Formula & Symmetry & System & Theory & Volume [Å^3/atom] \\
\hline
MgHf2Pt4Zn & R-3m & -1.2% uniaxial strain along [0001] & r²SCAN+SOC & 16.5 \\